1. ordered TiPtGe0.6Si0.4 (No. 160): PBEsol formation enthalpy -0.93 eV atom⁻¹